Compound	Space group	Case	Functional	Remark	Result
amorphous In-Ga-Zn-O (In:Ga:Zn = 1:4:1)	-	O atom (bonded to 2 Ga and 1 Zn; 3.56 Å from the defect) at interstitial H (charge +1; as a hydroxyl; nearest metals Zn at 2.5 Å, Ga at 2.5 Å, Ga at 2.6 Å, Zn at 2.6 Å and Ga at 2.7 Å)	LAK on r2SCAN geometries	such values missed their lab check; a learned potential made the glass	¹⁷O quadrupole coupling C_Q (eQV_zz/h) 6.07 MHz
chd adsorbed on Mo(110) precovered with 2.9 (CH3)3CN per nm²	-	1.75 nm² cell, chd: 1,3-cyclohexadiene	rev-vdW-DF2	-	d_min(C–Mo), adsorbate C to surface Mo 2.19 Å; maximum C-C bond length within the adsorbate 1.53 Å
the reaction RhCl(CO)2* → Rh(CO)2* + Cl* on Al/Rh-terminated RhAl(110) precovered with 11.9 H per nm²	-	1.01 nm² cell	optB88-vdW//rev-vdW-DF2	the same calculation in rev-vdW-DF2 missed its lab check on clean surfaces' barriers; the barrier may be too high, as the path starts above the reactants' lowest state; the saddle has no imaginary mode on a rigid slab; the clean surface's value is doubtful	change in apparent activation energy relative to the clean surface, both measured from the gas phase 0.79 eV
amorphous GaF3	-	ligand transfer F* + Hacac → acac* + HF, which hands acac to a top Ga atom (originally bonded to 5 F), periodic surface cell, 1.39 nm² in area	ωB97M-V//r2SCAN+rVV10	not checked against measurements; one site of one small amorphous model	initial-state adsorption energy E_ads (negative values indicate binding) -1.56 eV; overall reaction energy for the lowest-energy surface structure found, separated reactants to separated products -1.04 eV
Ga dangling bond (backed by three N) with the Ga replaced by Si, near the interface of SiO2 on the polar faces of Al0.25Ga0.75N	-	in the Al0.25Ga0.75N layer, 0.5 Å from its metal-polar (0001) boundary with SiO2 (interface 1)	HSE	one site in one model; a nearby site is lower; a lower state of another sort isn't counted; a hybrid's energy for a metal is a doubtful reference; not checked against measurements	passivation reaction energy (negative if exothermic) exchanging atoms with Si and α-Ga (Fermi level at mid-gap of Al0.25Ga0.75N) 0.20 eV
amorphous HfOF2	-	reaction Hf* + 4 F* + Ga(NMe2)3(g) → Hf vacancy + HfF3(NMe2)(g) + GaF(NMe2)2(g) at a top Hf atom (originally bonded to 6 F), periodic surface cell, 1.39 nm² in area	HSE06-D3(BJ)//r2SCAN+rVV10	r2SCAN+rVV10 missed its lab check on which materials etch; one site of one small amorphous model	net reaction energy per atom removed 2.90 eV
GaN	-	F_i-O_N pair, charge 0, Cs symmetry, local vibrational mode: the 5th highest of 5, shared by the defect's O and F, in a phonon gap	r²SCAN	its lab check passed, but had no case like this	harmonic wavenumber ν̃ 382 1/cm; ω_harm (¹⁶O→¹⁸O at defect O) 375 1/cm
AlN(10-10) with one NH2 on each surface Al atom and one H on each surface N atom	-	Al atom (bonded to 3 C, and to N of the surface) of intact adsorbed AlMe3, at a coverage of 1.08/nm²	HSE06 ΔSCF on r2SCAN+rVV10 geometries	its lab check passed, but had no case like this; its calibration, in a metal, may not carry over	BE(Al 2p3/2) relative to E_vac of the surface prior to adsorption (single-line experimental calibration) 76.17 eV
α-cristobalite SiO2(101) with 4.9 single silanols per nm²	-	etch step (*NH)SiF2(CH3) + HF(g) → *NH2 + SiF3(CH3)(g) (HF breaking the last Si-N back bond), 1.63 nm² cell	transition-state theory on r2SCAN+rVV10	this method missed its lab check on barriers	base-10 logarithm of the reaction rate in s⁻¹ per unoccupied site, starting from the gaseous reactant at 1 Torr and 25 °C 0.9; base-10 logarithm of the reaction rate in s⁻¹ per unoccupied site, starting from the gaseous reactant at 1 Torr and 250 °C 1.3; base-10 logarithm of the reaction rate in s⁻¹ per unoccupied site, starting from the gaseous reactant at 1 Torr and 600 °C 1.5; log10 of the rate constant in s⁻¹ for reaction from the adsorbed state at 25 °C 3.3; log10 of the rate constant in s⁻¹ for reaction from the adsorbed state at 250 °C 7.0; log10 of the rate constant in s⁻¹ for reaction from the adsorbed state at 600 °C 9.0
Si(111) bearing one F per top Si atom, following adsorption of 6.9 F per nm²	-	removal of one surface atom as SiF2(g), periodic surface cell, 1.15 nm² in area	rev-vdW-DF2//r2SCAN+rVV10	not checked against measurements; a rebuilt layer, which a real surface needn't reach; an upper bound	energy cost of removal at the easiest site found, with any ligands abstracted from the surface 1.74 eV
M-phase (P21/c) Hf0.5Zr0.5O2 (010) film with 6 layers of metal ions and vacuum on both sides	-	alternately stacked Hf and Zr planes, 2 F replacing one O at a coverage of 2 substitution(s) per 27 Å² cell on each face	r2SCAN+rVV10	not checked against measurements	abs. face-to-face vacuum-level offset 0.83 eV; IP − IP_bare (each from the bulk valence band edge and averaged over both faces) 0.47 eV
amorphous In-Ga-Zn-O (In:Ga:Zn = 2:3:1)	-	O atom (neighbours Ga at 1.85 Å (which has 4 O), In at 2.09 Å (5 O), In at 2.14 Å (4 O); 2.57 Å from the defect) at an O vacancy (charge +2; the missing O was bonded to 3 In; nearest metals In at 2.2 Å, In at 2.4 Å, In at 2.7 Å, Ga at 2.8 Å and Zn at 3.3 Å), spectral broadening 1 eV, measured ZnO peak used as the energy calibration standard	r2SCAN with a full core hole	not checked against measurements; a learned potential made the glass	cross section at the 1st of 3 maxima in the O K-edge NEXAFS spectrum 1.07 Mb; oxygen K-edge photoabsorption cross section at peak 2 of 3 0.83 Mb; σ_peak (O K-edge XAS, peak 3 of 3) 0.60 Mb
clean Al(110) surface after addition of 6.7 Br/nm²	-	recoil ejection of Al from the surface, kick along the outward normal to the Al atom, which has 7 Al-Al and 2 Al-Br bonds to the surface and lies 2.24 Å below the highest atom, 0.90 nm² cell at 0 K, one trajectory after a recoil of 9.541 eV, the departing fragment being the kicked atoms with any ligands that hung on them, less any that have broken away	r2SCAN molecular dynamics	-	normal kinetic energy of the departing fragment at 239.16 fs 0.75 eV; normal kinetic energy of the departing fragment at 256.16 fs 1.21 eV
exit-channel complex of the gas-phase PtF6 + In(CH3)3 → Pt(CH3)F5 + In(CH3)2F ligand exchange	-	in the S = 1 spin state	ωB97X-D3(BJ)	-	In–F separation for the bond created by the reaction 1.94 Å; Mayer bond order (MBO) of the In–F bond created during the reaction 0.89
interstitial N in the Nb(110) subsurface	-	most stable subsurface site within 2.15 Å of the surface, 1.6 N per nm²	rev-vdW-DF2	this method missed its lab check on pure metals	incorporation energy of N with μ_N = E(NH3) − 3/2 E(H2) (gas-phase molecules, negative when exothermic) -1.48 eV; E − E(N on surface) 0.39 eV
SiMe3Cl adsorbed on hydroxylated monoclinic ZrO2(-111), with 2.3 terminal OH, 2.3 bridging OH and 2.3 H2O per nm²	-	coverage 0.75 per nm², reacted: split into SiC3H9 (on O) and Cl (on Zr), 1 Si-Cl bond opened	HSE06-D3//r2SCAN+rVV10	not checked against measurements; other products may be lower	adsorption energy of the reacted state relative to the gas-phase molecule (negative if exothermic) -1.70 eV
reaction Mo(N(CH3)2)4* → Mo(CH3NCH2)(N(CH3)2)3* + H* on Si-terminated tetragonal MoSi2(112) precovered with 6.1 Cl per nm²	-	slab area 1.65 × 10⁻¹⁴ cm² per cell	RPBE//rev-vdW-DF2	the surface itself rearranges; the layer rearranges into a higher form than its reference, and a lower one may exist; the search may have missed a lower arrangement of the layer; may include a further rebuilding of the surface; any barrier to entering the layer is left out	transition-state energy referenced to the vapour-phase reactant 4.00 eV
bare Cu(100) slab	-	surface Cu atom (bonded to 8 Cu, and to F of the adsorbate; 0.1 Å above the adsorbate-free surface's top heavy atom; one of 2 alike) beside adsorbed atomic F, at a coverage of 0.99/nm²	r2SCAN ΔSCF on r2SCAN+rVV10 geometries	its lab check passed, but had no case like this	Cu 2p3/2 binding energy (referenced to the Fermi level, calibrated to one measured line) 932.17 eV; Cu 2p3/2 binding energy shift relative to the substrate peak -0.64 eV; ΔBE_initial(Cu 2p3/2) vs. substrate peak -0.71 eV; relaxation contribution to the Cu 2p3/2 chemical shift with respect to the substrate peak 0.07 eV
Et2Zn on the bare (110) face of GaSb	-	coverage 0.63 × 10¹⁴ cm⁻², molecular state	r2SCAN+rVV10	at best metastable, as a reacted form is lower in r2SCAN+rVV10	deformation energy of the surface 0.34 eV; deformation energy of the adsorbate 1.29 eV; interaction energy between the deformed adsorbate and the deformed surface -2.62 eV; nonlocal dispersion contribution to the adsorption energy -0.45 eV
SiH2I2 adsorbed on the CO-precovered (8.6 nm⁻²), Ni/Si-terminated NiSi(111) surface	-	slab area 1.16 × 10⁻¹⁴ cm² per cell	rev-vdW-DF2	the surface itself rearranges; it may split as it lands	longest I-Si bond length in the adsorbate 2.47 Å; longest Si-H bond length in the adsorbate 1.49 Å
alpha-Al2O3	R-3c	point defect Ru_i, charge +3, spin 1/2, about C1 symmetry, nucleus: O with 3 Al at 1.86 to 2.08 Å and 1 Ru at 1.93 Å, 1.93 Å from the atom with the most spin	r2SCAN on HSE06 geometries	in a test radical the isotropic part was over 25% off the all-electron value	isotropic ¹⁷O hyperfine constant A_iso -5.14 MHz; ¹⁷O anisotropic hfi parameter (A∥ − a)/2 -7.57 MHz
reaction Co(tmeda)Cl2* → Co(CH3N(CH2)CH2CH2N(CH3)CH3)Cl2* + H* on Si-terminated CoSi2(111) precovered with 5.4 CH3 per nm²	-	1.49 nm² cell, tmeda: tetramethylethylenediamine	rev-vdW-DF2	this method missed its lab check on clean surfaces' barriers; the surface itself rearranges; any barrier to entering the layer is left out	transition-state energy referenced to the vapour-phase reactant -0.70 eV
alpha-WB	I41/amd	-	PBEsol + Boltzmann transport	the same calculation in r2SCAN missed its lab check	ρ_ph along the a axis at 373 K 18.2 μΩ-cm; ρ_ph along the c axis at 373 K 24.9 μΩ-cm; direction-averaged phonon-limited resistivity at 373 K 20.0 μΩ-cm
reaction Al(acac)* → Al* + acac* on Al/Cu-terminated θ-CuAl2(101)	-	acac: acetylacetonate	rev-vdW-DF2	this method puts whole depositions too far uphill	ΔE_r (each adsorbed species calculated separately) 0.12 eV
amorphous indium gallium oxide with an atomic In:Ga ratio of 2:1	-	O atom (bonded to 3 In and 1 Ga at 1.98 to 2.19 Å), pristine structure from quench run 5	r2SCAN with semicore states	such values missed their lab check; a learned potential made the glass	¹⁷O quadrupole coupling C_Q (eQV_zz/h) -2.14 MHz
amorphous Ga-Zn oxide (Ga:Zn = 1:5)	-	O atom (bonded to 4 Zn; 3.84 Å from the defect) at interstitial H (charge +1; as a hydroxyl; nearest metals Zn at 2.4 Å, Zn at 2.4 Å, Zn at 2.5 Å, Zn at 2.5 Å and Zn at 2.7 Å)	HSE06 on r2SCAN geometries	such values missed their lab check; a learned potential made the glass	¹⁷O quadrupole coupling C_Q (eQV_zz/h) 1.42 MHz
dipolar dissociation (DD) of an isolated AsH2(NiPr2) molecule by electron impact to give AsH2⁻ and isomerized NiPr2⁺	-	-	r2SCAN-D4//ωB97X-D3(BJ)	not checked against measurements	thermochemical threshold at 0 K 5.48 eV
Rh(acac)(CO)2* → Rh(CO)2* + acac* step on rhodium (111) precovered with 15.9 Zn per nm²	-	1.57 nm² cell, acac: acetylacetonate	harmonic transition-state theory on r2SCAN+rVV10//rev-vdW-DF2	the same calculation in rev-vdW-DF2 missed its lab check on clean surfaces' barriers; the saddle is mainly another motion than the bond's breaking; the slab's lower magnetic state isn't used; may be too fast, as any rise to the separated fragments isn't counted	log10 of the rate constant of the forward reaction in s⁻¹ at 200 °C 13.0; log10 of the rate constant of the forward reaction in s⁻¹ at 300 °C 13.1; log10 of the rate constant of the forward reaction in s⁻¹ at 400 °C 13.1; log10 of the reaction probability per incident gas molecule at 300 °C 0.0
gaseous InBr3(py)	-	name: tribromo(pyridine)indium	binary-encounter-Bethe (BEB) theory on G0W0 levels//ωB97X-D3(BJ)	not checked against measurements	electron-impact total ionization cross section (TICS) at 100 eV 28.3 Å²; electron-impact total ionization cross section (TICS) at 200 eV 22.1 Å²; electron-impact total ionization cross section (TICS) at 500 eV 12.9 Å²; electron-impact total ionization cross section (TICS) at 1000 eV 7.81 Å²
HfF4 (-111) surface	-	periodic surface cell, 1.78 nm² in area	HSE06-D3(BJ)//r2SCAN+rVV10	-	valence band edge of the slab, referenced to the vacuum level -11.70 eV; LUMO energy of the slab with respect to the vacuum level -4.09 eV
Pb2ZrTiO6	R3m	Mo on Pb's site, on the 3a site with 9 O neighbours at a mean 2.77 Å	r²SCAN	this charge state isn't settled	displacement of Mo from the lattice site in charge state +1 1.03 Å
amorphous indium zinc oxide with an atomic In:Zn ratio of 2:1	-	Zn atom (bonded to 4 O; 3.68 Å from the defect) at an O vacancy (charge 0; the missing O was bonded to 4 In; nearest metals In at 1.7 Å, In at 2.4 Å, In at 2.5 Å, In at 2.8 Å and Zn at 3.7 Å)	LAK on r2SCAN geometries	such values missed their lab check; a learned potential made the glass; includes a lasting rearrangement of the glass; the sign means little, as η is near 1	⁶⁷Zn NQCC (C_Q) -15.6 MHz